Simulation summary

We ran OFR2 on rhodium (Fm-3m) ((110) biaxial strain, ε = -1%) and found that its density of states within about 0.2 eV of the Fermi level is 1.262 states/eV per atom, its mean Fermi velocity is 6.267 10⁵ m/s, its energy relative to the unstrained cell is 5.727 meV/atom and its mean in-plane stress, positive in tension is -6.420 GPa. When Pt2CuZn (Pmmm) is calculated with WC, the density of states within about 0.2 eV of the Fermi level is 0.357 states/eV per atom, the mean Fermi velocity is 7.115 10⁵ m/s and the energy relative to the I4/mmm structure is 6.91 meV/atom. We ran optPBE-vdW on Pt4In3Sn (I4/mmm) and found that its density of states within about 0.2 eV of the Fermi level is 0.404 states/eV per atom. When NiAu4 (I4/mmm) is calculated with r2SCAN+rVV10, the density of states within about 0.2 eV of the Fermi level is 0.457 states/eV per atom. When ZrTa2Ti3Sn3 (Amm2) is calculated with DFT-PBEsol, the density of states within about 0.2 eV of the Fermi level is 0.649 states/eV per atom, the shear modulus (Hill average) is 43.10 GPa, the Young's modulus (Hill average) is 117.4 GPa, the Poisson's ratio (Hill average) is 0.362, the longitudinal speed of sound in a polycrystal is 4.644 km/s and the transverse speed of sound in a polycrystal is 2.161 km/s. We ran DFT (r2SCAN) on TiV3C3 (R3m) (biaxially strained by +3% in the (0001) plane, cell otherwise fixed) and found that its density of states within about 0.2 eV of the Fermi level is 0.683 states/eV per atom, its energy relative to the unstrained cell is 28.59 meV/atom and its mean in-plane stress, positive in tension is 14.24 GPa. When CrMoIr2 (P2/m) (in the unit cell of CrFeIr2) is calculated with optB88-vdW, the density of states within about 0.2 eV of the Fermi level is 0.702 states/eV per atom. We ran DFT (r2SCAN) on Hf2CrSi6 (C222) and found that its density of states within about 0.2 eV of the Fermi level is 0.297 states/eV per atom.